Crystal, Space group, Method, Bulk elastic modulus [GPa]
Cd₄Al₃GaAs₄S₄, No. 160, SevenNet-0 (machine-learned potential), 55